DFT results

| formula | system | method | remark | E<sub>seg</sub> relative to a substitutional site in bulk NiSi (negative if bound) [eV] |
|---|---|---|---|---|
| P substituting for Ni at the (111) twin boundary in MnP-type NiSi | substituting for Ni 2.5 Å from the boundary plane, one solute atom per 1.14 nm² | r²SCAN | not checked against measurements | -0.55 |